compound & symmetry & system & experimental value & method & remark & result \\
\hline
MnTiF6 (manganese fluorotitanate) & Fm-3m, no. 225 & - & - & r²SCAN & - & bulk modulus 83 GPa \\
Hf2Ni2SiGe3 & Amm2, no. 38 & - & - & r²SCAN & - & lattice constant a 3.964 Å; lattice constant b 3.656 Å; lattice constant c 16.94 Å; density 9.743 g/cm³; mean distance to the nearest neighbour 2.390 Å \\
Ba5AuZn4 & P4/mmm & +1.5% uniaxial strain along [100], other dimensions held & - & HSE06 & - & calculated band gap 0.0 eV \\
c-zirconium(IV) oxide & - & - & Young's modulus 200 GPa (cubic, ceramic, 293 K), C11 410 GPa (cubic, single crystal, Y2O3-stabilised, 4-20 wt% Y2O3), C12 110 GPa (cubic, single crystal), C44 60 GPa (cubic, single crystal, Y2O3-stabilised, 4-20 wt% Y2O3), Poisson's ratio 0.31 (cubic, 298 K); ZrO2 (baddeleyite, P21/c): shear modulus 97 GPa & PET-OMat-S (machine-learned potential) & - & shear modulus (Hill average) 104.5 GPa; Young's modulus (Hill average) 273.1 GPa; elastic constant C11 519.0 GPa; elastic constant C12 93.88 GPa; elastic constant C44 62.12 GPa; Poisson's ratio (Hill average) 0.307 \\
Fe6Al2N & P4/mmm, no. 123 & - & - & HSE06 & - & calculated band gap 0.0 eV \\
CoAuCu4Sn6 & P-3m1, no. 164 & pressure: 20 GPa & - & TM & - & density of states within about 0.4 eV of the Fermi level 0.341 states/eV per atom \\
NiSi & Pmmn & +3.6% shear strain between [010] and [100] & - & r²SCAN & - & mean distance to the nearest neighbour 2.333 Å; shortest distance from Si to its first shell of neighbours 2.333 Å; longest distance from Si to its first shell of neighbours 2.410 Å \\
CrPt12 & Im-3, no. 204 & - & - & PBEsol & not the ground state & elastic constant C44 67.27 GPa; Poisson's ratio (Hill average) 0.372; longitudinal speed of sound in a polycrystal 4.236 km/s; transverse speed of sound in a polycrystal 1.911 km/s; elastic Debye temperature 259.2 K \\
MnPdP & Pmmn, no. 59 & magnetic configuration: parallel & - & LDA+SOC & - & largest spin moment on one atom 1.682 μB; largest orbital moment on one atom, in size 0.009 μB \\
CaYLi2Sn2 & P-3m1, no. 164 & - & - & PBEsol & - & volume 24 Å³/atom \\
YAl6BN8 & P3m1, no. 156 & - & - & PET-OMat-S (machine-learned potential) & without LO-TO splitting & highest zone-center phonon frequency 1108 cm-1 \\
GdPd2P2 & I4/mmm, no. 139 & - & - & SevenNet-l3i5 (machine-learned potential) & - & volume 17 Å³/atom \\